Calculated properties

| Compound | Space group | Functional | D(E) averaged from about 0.4 eV below to about 0.4 eV above E_F [states/eV per atom] | Isotropic shear modulus μ (Hill approximation) [GPa] | Young's modulus E in the Hill approximation [GPa] | Frequency of the highest optical mode at Γ in the computed cell [cm^-1] | ν (Hill average) | Isotropic aggregate V_P [km s⁻¹] |
|---|---|---|---|---|---|---|---|---|
| Co2P | Fm-3m | DFT (r2SCAN) | 0.590 | 125.9 | 322.2 | 450.4 | 0.280 | 7.443 |